DFT results

the O-site Cl dopant in a-InGaZnO4 (O site with d(O–Ga) = 1.86 Å, d(O–Zn) = 1.97 Å, d(O–In) = 2.21 Å in the defect-free cell) was studied in HISS (remark: a learned potential made the glass; not checked against measurements; one site in one model), where its reaction energy for filling the oxygen vacancy with ½Cl2 (charge state 0 → +1, Fermi level at the CBM, negative if favorable) equals -1.62 eV and its reaction energy for filling the oxygen vacancy with ½Cl2 (charge state +2 → +1, Fermi level at the CBM, negative if favorable) equals -2.37 eV.
N on O's site in amorphous In-Zn oxide (In:Zn = 1:3) (mean over sites) was studied in HSE06 (relaxed in HSE06) (remark: a learned potential made the glass; not checked against measurements, and a related check on crystals missed; the sites that gave a value needn't be typical), where its reaction energy for filling the oxygen vacancy with ½N2 (charge state 0 → -1, Fermi level at the CBM, negative if favorable) equals 0.56 eV and its reaction energy for filling the oxygen vacancy with ½N2 (charge state +2 → -1, Fermi level at the CBM, negative if favorable) equals 0.92 eV.